First-principles data

crystal & symmetry & system & theory & remark & result \\
\hline
ZrSi2 & Cmcm & C migration by the interstitial mechanism, in the slowest direction, along [010] & RPBE + harmonic transition-state theory on rescaled r2SCAN geometries and vibrations & not checked against measurements; the barrier within one plane is at rougher settings; the barrier for three-dimensional diffusion is at rougher settings; one hop wasn't confirmed by a DFT saddle, so a barrier may be higher; most of the impurity would be trapped at vacancies, so a measured diffusivity would be lower & log₁₀[D(100 °C)/(m² s⁻¹)] -25.6; log₁₀[D(400 °C)/(m² s⁻¹)] -16.8; log₁₀[D(800 °C)/(m² s⁻¹)] -12.7; apparent activation energy of the diffusion coefficient at 400 °C 1.47 eV; log₁₀[D₀/(m² s⁻¹)] at 400 °C -5.7 \\
intermetallic Ru2Al3 & I4/mmm & S_i diffusion, slowest axis ∥ [001] & r2SCAN + harmonic transition-state theory & not checked against measurements; most of the impurity would be trapped at vacancies, so a measured diffusivity would be lower & log₁₀[D(100 °C)/(m² s⁻¹)] -47.2; log₁₀[D(400 °C)/(m² s⁻¹)] -28.6; log₁₀[D(800 °C)/(m² s⁻¹)] -20.0; apparent activation energy of the diffusion coefficient at 400 °C 3.08 eV; log₁₀[D₀/(m² s⁻¹)] at 400 °C -5.5 \\
TiAlN2 (titanium aluminum nitride) & I41/amd & P_i diffusion, stable site: P in place of N, N pushed out, slowest path, the [001] direction & r2SCAN + harmonic transition-state theory & not checked against measurements; the small cell strains the interstitial, raising its energy; the small cell strains the saddle, raising its energy; one saddle of the network is mostly a move of host atoms, with an assumed prefactor; most of the impurity would be trapped at vacancies, so a measured diffusivity would be lower & log₁₀[D(100 °C)/(m² s⁻¹)] -38.3; log₁₀[D(400 °C)/(m² s⁻¹)] -24.2; log₁₀[D(800 °C)/(m² s⁻¹)] -17.7; apparent activation energy of the diffusion coefficient at 400 °C 2.34 eV; log₁₀[D₀/(m² s⁻¹)] at 400 °C -6.7 \\
WSi2 (tungsten silicide) & I4/mmm & S_i diffusion, direction of maximum diffusivity, which lies in the (001) plane & PBEsol + harmonic transition-state theory on rescaled r2SCAN geometries and vibrations & not checked against measurements; most of the impurity would be trapped at vacancies, so a measured diffusivity would be lower & log₁₀[D(100 °C)/(m² s⁻¹)] -22.0; log₁₀[D(400 °C)/(m² s⁻¹)] -15.0; log₁₀[D(800 °C)/(m² s⁻¹)] -11.8; apparent activation energy of the diffusion coefficient at 400 °C 1.16 eV; log₁₀[D₀/(m² s⁻¹)] at 400 °C -6.4 \\
Ni2Si (nickel silicide) & Pnma & B_i diffusion, fastest direction: [010] & r2SCAN+rVV10 + harmonic transition-state theory on rescaled r2SCAN geometries and vibrations & not checked against measurements; most of the impurity would be trapped at vacancies, so a measured diffusivity would be lower; reaching this path from the most stable site may cost more & log₁₀[D(100 °C)/(m² s⁻¹)] -13.9; log₁₀[D(400 °C)/(m² s⁻¹)] -10.7; log₁₀[D(800 °C)/(m² s⁻¹)] -9.3; apparent activation energy of the diffusion coefficient at 400 °C 0.52 eV; log₁₀[D₀/(m² s⁻¹)] at 400 °C -6.8 \\
TiTaN2 (titanium tantalum nitride) & I41/amd & F_i diffusion, direction of maximum diffusivity, only weakly anisotropic & RPBE + harmonic transition-state theory on rescaled r2SCAN geometries and vibrations & not checked against measurements; the real crystal is probably full of vacancies, unlike this ideal one; most of the impurity would be trapped at vacancies, so a measured diffusivity would be lower & log₁₀[D(100 °C)/(m² s⁻¹)] -19.0; log₁₀[D(400 °C)/(m² s⁻¹)] -13.5; log₁₀[D(800 °C)/(m² s⁻¹)] -11.0; apparent activation energy of the diffusion coefficient at 400 °C 0.90 eV; log₁₀[D₀/(m² s⁻¹)] at 400 °C -6.8 \\
W2C (tungsten carbide) & P-31m & F_i diffusion, direction of maximum diffusivity, which lies in the (001) plane & PBEsol + harmonic transition-state theory on rescaled r2SCAN geometries and vibrations & not checked against measurements; most of the impurity would be trapped at vacancies, so a measured diffusivity would be lower; reaching this path from the most stable site may cost more & log₁₀[D(100 °C)/(m² s⁻¹)] -20.7; log₁₀[D(400 °C)/(m² s⁻¹)] -14.4; log₁₀[D(800 °C)/(m² s⁻¹)] -11.5; apparent activation energy of the diffusion coefficient at 400 °C 1.04 eV; log₁₀[D₀/(m² s⁻¹)] at 400 °C -6.6 \\
added fluorine atom in amorphous Ir45Ta55 & - & neglecting quantum-mechanical tunneling, mean for the set of cells & r2SCAN + harmonic transition-state theory & not checked against measurements; a site's energy may be too low, if the glass itself settled; a most stable site has a host atom moved to another place, and a lower one may have been missed; the search's rougher settings may have chosen the wrong site or path; an unconverged hop may be higher; for H in metallic glasses such barriers are mostly above the measured ones; a learned potential made the glass; may be off by several orders of magnitude & common logarithm of the diffusion coefficient D (m² s⁻¹) at 25 °C -46.2; common logarithm of the diffusion coefficient D (m² s⁻¹) at 100 °C -38.2; common logarithm of the diffusion coefficient D (m² s⁻¹) at 400 °C -24.2 \\
added carbon atom in amorphous Ta50C25N25 & - & neglecting quantum-mechanical tunneling, mean for the set of cells & PBEsol + harmonic transition-state theory on rescaled r2SCAN geometries and vibrations & not checked against measurements; a most stable site has a host atom moved to another place, and a lower one may have been missed; one hop may have a higher saddle; exchange with the host's own atoms wasn't searched, and may be easier; for H in metallic glasses such barriers are mostly above the measured ones; a learned potential made the glass; may be off by several orders of magnitude & common logarithm of the diffusion coefficient D (m² s⁻¹) at 25 °C -59.1; common logarithm of the diffusion coefficient D (m² s⁻¹) at 100 °C -48.6; common logarithm of the diffusion coefficient D (m² s⁻¹) at 400 °C -29.9 \\
Ta5N6 & P63/mcm & C migration by the interstitial mechanism, at rest C takes a site of N and pushes that atom out, in the fastest direction, within the (001) plane & r2SCAN + harmonic transition-state theory & not checked against measurements; the real crystal is probably full of vacancies, unlike this ideal one; most of the impurity would be trapped at vacancies, so a measured diffusivity would be lower & log₁₀[D(100 °C)/(m² s⁻¹)] -47.7; log₁₀[D(400 °C)/(m² s⁻¹)] -28.8; log₁₀[D(800 °C)/(m² s⁻¹)] -20.0; apparent activation energy of the diffusion coefficient at 400 °C 3.15 eV; log₁₀[D₀/(m² s⁻¹)] at 400 °C -5.2 \\
TiSi2 & Cmcm & P migration by the interstitial mechanism, at rest P takes a site of Si and pushes that atom out, in the slowest direction, along [010] & r2SCAN + harmonic transition-state theory & not checked against measurements; the lowest interstitial has a host atom off its site, which may take a high barrier to reach; in the undisturbed crystal it would dissolve less, bind to vacancies more strongly and perhaps move faster; one saddle of the network is mostly a move of host atoms, with an assumed prefactor; a lower path may have been missed; most of the impurity would be trapped at vacancies, so a measured diffusivity would be lower; reaching this path from the most stable site may cost more & log₁₀[D(100 °C)/(m² s⁻¹)] -26.6; log₁₀[D(400 °C)/(m² s⁻¹)] -17.7; log₁₀[D(800 °C)/(m² s⁻¹)] -13.7; apparent activation energy of the diffusion coefficient at 400 °C 1.46 eV; log₁₀[D₀/(m² s⁻¹)] at 400 °C -6.8 \\
IrO2 (iridium oxide) & P42/mnm & B_i diffusion, fastest direction: [001] & r2SCAN+rVV10 + harmonic transition-state theory on rescaled r2SCAN geometries and vibrations & not checked against measurements; most of the impurity would be trapped at vacancies, so a measured diffusivity would be lower & log₁₀[D(100 °C)/(m² s⁻¹)] -27.0; log₁₀[D(400 °C)/(m² s⁻¹)] -17.7; log₁₀[D(800 °C)/(m² s⁻¹)] -13.3; apparent activation energy of the diffusion coefficient at 400 °C 1.55 eV; log₁₀[D₀/(m² s⁻¹)] at 400 °C -6.0 \\
TaN (tantalum nitride) & P-6m2 & Br_i diffusion, Br on the N site with that N atom displaced, slowest direction, in the (001) plane & RPBE + harmonic transition-state theory on rescaled r2SCAN geometries and vibrations & not checked against measurements; the small cell strains the interstitial, raising its energy; the small cell strains the saddle, raising its energy; a lower path may have been missed; most of the impurity would be trapped at vacancies, so a measured diffusivity would be lower; reaching this path from the most stable site may cost more & log₁₀[D(100 °C)/(m² s⁻¹)] -79.0; log₁₀[D(400 °C)/(m² s⁻¹)] -46.8; log₁₀[D(800 °C)/(m² s⁻¹)] -31.8; apparent activation energy of the diffusion coefficient at 400 °C 5.35 eV; log₁₀[D₀/(m² s⁻¹)] at 400 °C -6.7 \\